First-principles data

| Formula | Space group | Theory | Result |
|---|---|---|---|
| Sc5Sn2Ge2 | Cmce, orthorhombic | DFT-r2SCAN | unscreened plasma energy of free electrons 2.46 eV; least unscreened plasma energy over polarisations 1.77 eV; lowest plasmon 15.11 eV; sunlight absorbed by an opaque piece 50 %; daylight through a 10 nm film 31 %; width of hyperbolic range 0.00 eV |
| LaPd2Au | R-3m | DFT-r2SCAN | unscreened plasma energy of free electrons 4.94 eV; least unscreened plasma energy over polarisations 3.46 eV; lowest plasmon 9.70 eV; sunlight absorbed by an opaque piece 45 %; daylight through a 10 nm film 35 %; width of hyperbolic range 0.00 eV |
| NbNi2B2 | I4/mmm, tetragonal | DFT-r2SCAN | unscreened plasma energy of free electrons 5.11 eV; least unscreened plasma energy over polarisations 4.04 eV; lowest plasmon 21.29 eV; plasmonic quality −ε1/ε2 at 633 nm 0.05; sunlight absorbed by an opaque piece 40 %; daylight through a 10 nm film 24 % |
| YRhBC | P4/nmm, tetragonal | DFT-r2SCAN | unscreened plasma energy of free electrons 4.88 eV; least unscreened plasma energy over polarisations 3.55 eV; lowest plasmon 13.14 eV; plasmonic quality −ε1/ε2 at 633 nm 0.07; sunlight absorbed by an opaque piece 44 %; daylight through a 10 nm film 33 % |
| La2Rh2Ga | Cmce | DFT-r2SCAN | unscreened plasma energy of free electrons 3.18 eV; least unscreened plasma energy over polarisations 2.72 eV; lowest plasmon 12.04 eV; sunlight absorbed by an opaque piece 44 %; daylight through a 10 nm film 22 %; width of hyperbolic range 0.00 eV |
| Nb8Pt | I4/mmm, tetragonal | DFT-r2SCAN | unscreened plasma energy of free electrons 5.21 eV; least unscreened plasma energy over polarisations 4.83 eV; lowest plasmon 11.16 eV; plasmonic quality −ε1/ε2 at 633 nm 0.42; sunlight absorbed by an opaque piece 31 %; daylight through a 10 nm film 18 % |
| Au2InAl3 | P-4m2 | DFT-r2SCAN | unscreened plasma energy of free electrons 7.46 eV; least unscreened plasma energy over polarisations 7.19 eV; lowest plasmon 14.38 eV; plasmonic quality −ε1/ε2 at 633 nm 0.59; sunlight absorbed by an opaque piece 31 %; daylight through a 10 nm film 52 % |
| Sc4Co3Zn | P4/mmm, tetragonal | DFT-r2SCAN | unscreened plasma energy of free electrons 4.64 eV; lowest plasmon 13.73 eV; sunlight absorbed by an opaque piece 49 %; daylight through a 10 nm film 30 %; width of hyperbolic range 0.00 eV; mean interband ε2 from 800 to 2500 nm 17 |
| NbV3Mo2 | P4/mmm, tetragonal | DFT-r2SCAN | unscreened plasma energy of free electrons 6.35 eV; least unscreened plasma energy over polarisations 5.08 eV; lowest plasmon 11.12 eV; plasmonic quality −ε1/ε2 at 633 nm 0.06; sunlight absorbed by an opaque piece 33 %; daylight through a 10 nm film 15 % |
| Y3Ru2Ga | P4/mmm | DFT-r2SCAN | unscreened plasma energy of free electrons 5.29 eV; least unscreened plasma energy over polarisations 4.34 eV; lowest plasmon 12.78 eV; plasmonic quality −ε1/ε2 at 633 nm 0.16; sunlight absorbed by an opaque piece 44 %; daylight through a 10 nm film 33 % |
| La2Rh3Ir2B4 | Fmmm, orthorhombic | DFT-r2SCAN | unscreened plasma energy of free electrons 2.73 eV; least unscreened plasma energy over polarisations 2.03 eV; lowest plasmon 13.22 eV; sunlight absorbed by an opaque piece 48 %; daylight through a 10 nm film 27 %; width of hyperbolic range 0.00 eV |
| Sr3PdIn3Ge2 | P-62m, hexagonal | DFT-r2SCAN | unscreened plasma energy of free electrons 3.07 eV; least unscreened plasma energy over polarisations 2.83 eV; lowest plasmon 12.09 eV; plasmonic quality −ε1/ε2 at 633 nm 0.11; sunlight absorbed by an opaque piece 46 %; daylight through a 10 nm film 23 % |
| GdNi2B2C | I4/mmm, tetragonal | DFT-r2SCAN | unscreened plasma energy of free electrons 4.66 eV; least unscreened plasma energy over polarisations 4.11 eV; lowest plasmon 16.08 eV; sunlight absorbed by an opaque piece 45 %; daylight through a 10 nm film 24 %; width of hyperbolic range 0.00 eV |
| AgAuTe | C2/m, monoclinic | r2SCAN+rVV10 | unscreened plasma energy of free electrons 2.07 eV; least unscreened plasma energy over polarisations 1.90 eV; lowest plasmon 11.32 eV; sunlight absorbed by an opaque piece 62 %; daylight through a 10 nm film 31 %; width of hyperbolic range 0.00 eV |
| CaY3S4 | Pmmm, orthorhombic | DFT-r2SCAN | unscreened plasma energy of free electrons 4.92 eV; least unscreened plasma energy over polarisations 3.17 eV; lowest plasmon 2.68 eV; width of clear window above plasmon 1.20 eV; plasmonic quality −ε1/ε2 at 633 nm 2.4; sunlight absorbed by an opaque piece 32 % |
| V3CrMn2 | P4/mmm, tetragonal | DFT-r2SCAN | unscreened plasma energy of free electrons 4.46 eV; least unscreened plasma energy over polarisations 4.26 eV; lowest plasmon 10.13 eV; sunlight absorbed by an opaque piece 44 %; daylight through a 10 nm film 21 %; width of hyperbolic range 0.00 eV |